Simulation summary

Sb8S6TeSe5 (Pm) by HSE06@PBE -> theoretical bandgap 1.19 eV
AgPb3 (Fm-3m) by PBEsol (remark: doubtful: the cell and its end members may not have kept one structure) -> mixing energy relative to Pb and Ag in the Im$\bar{3}$m structure 126.5 meV per atom
CuPt-ordered Ga$_2$PAs (No. 160) by PBEsol+D3 -> volume 21.4 Å3/atom
Li$_2$HOI (No. 62), (0 0 1) surface plane, 9.7 Å film by HSE06@PBE -> VBM depth below vacuum 6.48 eV
rock-salt RbCl (Fm-3m), (001) surface, 19.6 Å film by PBE (remark: doubtful: it includes the strain energy of another functional's geometry) -> surface energy γ 0.09 J m⁻²
Mg$_5$CdTe$_6$ (No. 5), magnesium-site aluminum (site 3 of 3), 1 in 15 by LDA -> lattice constant a 7.195 Å, length of lattice vector b 4.211 Å, c-axis lattice parameter 20.43 Å, avg. dopant–NN distance (6 neighbors) 2.863 Å, change in average atomic volume -0.327 %
Al$_2$GaInSiO$_8$ (No. 8) by PBE+D3 -> harmonic mean of the directional hole effective masses 2.705 m_0, ΔE$_{mix}$ vs. C2/m Ga$_2$Al$_2$SiO$_8$ and C2/m In$_2$Al$_2$SiO$_8$ 16.32 meV per atom
InY$_4$N$_5$ (No. 71), (0 1 0) surface plane, 7.3 Å film by PET-OMat-S (machine-learned potential) -> surface energy γ 0.91 J m⁻²